Computed values

| Formula | Case | Functional | Remark | Bulk-to-segregation-site energy difference for the solute, substitutional in bulk NiSi<sub>2</sub> as reference (negative = exothermic segregation) [eV] |
|---|---|---|---|---|
| Cu on the Ni sublattice at the Σ5 (210)[001] symmetric tilt GB of NiSi<sub>2</sub> with the fluorite structure | solute on a boundary-plane Ni site, areal density one per 1.30 nm² | r²SCAN | not checked against measurements | -0.75 |